{"formula": "MoFeIrGe", "sg": "R3m", "xc": "DFT-r2SCAN", "ΔHf [eV per atom]": -0.09}